Calculated properties

| formula | case | functional | intrinsic atomic orbital charge on Ta [e] | intrinsic atomic orbital charge on the glycolate ligand [e] | mean intrinsic atomic orbital charge per hydroxide ligand [e] | intrinsic atomic orbital charge on the most positive H [e] |
|---|---|---|---|---|---|---|
| aqueous [Ta(C2H2O3)(OH)4]⁻ | distorted octahedral, singlet, ligand bound by 1 alcohol O and 1 carboxyl O; ligand, in any protonation state: glycolate | ωB97M-V/SMD//B3LYP-D4 with no outer waters | 1.97 | -1.14 | -0.46 | 0.406 |